Computed values

Calculations on BiI₆Li₂Rb [R3̄] with r²SCAN+rVV10 yield an electron effective mass in the ab plane of 2.3 m_e and an electron effective mass along the c axis of 5.6 m_e.
Calculations on LiLa<sub>4</sub>CoO<sub>8</sub> [Cmmm] with r²SCAN+U yield a m<sub>e</sub>*[100] of 40 m_e.
With r²SCAN+rVV10, we obtain for CeLaS₄Tl₂ [P2/m] a conduction-band effective mass along b of 3.9 m_e, a m<sub>e</sub>* at 2° from c of 5.5 m_e and a m<sub>e</sub>* (2° from a*) of 7.0 m_e.
Calculations on Li<sub>2</sub>CdUCl<sub>8</sub> [P2/m] with r²SCAN+U yield an effective mass of electrons at an angle of 2° to [101] of 3.2 m_e.
Calculations on double perovskite La<sub>2</sub>MgZrO<sub>6</sub> with r²SCAN yield a conduction-band effective mass along b of 2.0 m_e, a m<sub>e</sub>* at 9° from c of 3.6 m_e and a m<sub>e</sub>* (9° from a*) of 13 m_e.
Calculations on NaTi2(AsO4)3 [R-3c] with r²SCAN yield an electron effective mass in the ab plane of 5.7 m_e and an electron effective mass along the c axis of 3.5 m_e.
With r²SCAN+rVV10, we obtain for K<sub>2</sub>TlCdCl<sub>5</sub> [Immm] a m<sub>e</sub>*[100] of 0.84 m_e, a conduction-band effective mass along b of 1.8 m_e and an electron effective mass along the c axis of 5.7 m_e.
With r²SCAN, we obtain for La<sub>2</sub>Nb<sub>3</sub>O<sub>8</sub>S<sub>2</sub> [Pnnm] an electron effective mass along the c axis of 0.61 m_e, a m<sub>e</sub>*[100] of 2.8 m_e and a conduction-band effective mass along b of 7.5 m_e.
Calculations on Ba3Sb2 [I-42d] with r²SCAN+rVV10 yield an electron effective mass in the ab plane of 1.0 m_e and an electron effective mass along the c axis of 0.30 m_e.
Calculations on Au₂Na₂Te₄U [C2/m] with r²SCAN+rVV10 yield a conduction-band effective mass along b of 2.2 m_e, an effective mass m<sub>n</sub>* for electrons 6° away from the a axis of 2.9 m_e and an electron effective mass at 6° from the normal to the ab plane of 14 m_e.
Calculations on NaMg2RuH7 [P63/mmc] with r²SCAN yield an electron effective mass in the ab plane of 0.71 m_e and an electron effective mass along the c axis of 1.2 m_e.
With r²SCAN+rVV10, we obtain for GdBiOSe<sub>2</sub> [P4/nmm] an electron effective mass in the ab plane of 0.13 m_e and an electron effective mass along the c axis of 3.6 m_e.